Formula	Symmetry	Theory	Result
RbAlS<sub>2</sub>	C2/c, monoclinic	HSE06+BSE	median energy of optical excitations 7.178 eV
MgP<sub>4</sub>	P2<sub>1</sub>/c, monoclinic	DFT-PBEsol	median energy of optical excitations 4.101 eV
ZnY<sub>2</sub>GeN<sub>4</sub>	Fmm2, orthorhombic	TPSSh	median energy of optical excitations 6.371 eV
Cs<sub>2</sub>NaLiGe<sub>2</sub>F<sub>12</sub>	C2, monoclinic	DFT-PBEsol	median energy of optical excitations 13.87 eV; excess enthalpy over a mechanical mixture of P312 CsLiGeF<sub>6</sub> and P312 CsNaGeF<sub>6</sub> 2.653 meV atom⁻¹
Sn2MgO3	Pmn21	mBJ	median energy of optical excitations 4.561 eV
Ba2Sr2SnS5	Cm	DFT (LDA)	median energy of optical excitations 4.384 eV
Ga2Al2BP5	Cm	WC	median energy of optical excitations 4.553 eV
wurtzite BeSe	-	MS2	median energy of optical excitations 7.150 eV
InAl4As2Sb3	Cm	mTASK	median energy of optical excitations 5.202 eV
SnS	P2<sub>1</sub>/m, monoclinic	mBEEF	median energy of optical excitations 2.808 eV
B1 MgTe	-	MS1	median energy of optical excitations 4.715 eV
CaPb3Mo2O10	Pmm2	r2SCAN+rVV10	median energy of optical excitations 6.593 eV
Ca<sub>2</sub>MgV<sub>2</sub>O<sub>8</sub>	R-3m, rhombohedral	DFT (r2SCAN)	median energy of optical excitations 7.458 eV
InAlGa3Sb5	Cm	evGW0@r2SCAN	median energy of optical excitations 4.007 eV
C	Fd-3m, cubic	WC	median energy of optical excitations 11.24 eV
CoRh3As4P4	P1	r2SCAN0	median energy of optical excitations 4.507 eV